DFT results

| Crystal | System | Method | Remark | Shortest Hf–O distance between the molecule and the surface (Hf in the molecule, O in the surface) [Å] | Precursor Hf height above the top non-hydrogen atom of the undisturbed layer [Å] | Bader charge of the adsorbate [e] |
|---|---|---|---|---|---|---|
| amorphous SiO2 with 4.1 OH per nm² | HfCl4 adsorbed on a full inhibitor layer of (tert-butyl)(dimethylamino)dimethylsilane (bound by SiMe2(tBu)(NMe2) + H* → SiC6H15* + C2H7N; 2.1 per nm²), 1.45 nm² cell | r2SCAN+rVV10 | one patch of a glass that a learned potential made; the slab has a lower form | 2.37 | -1.5 | -0.04 |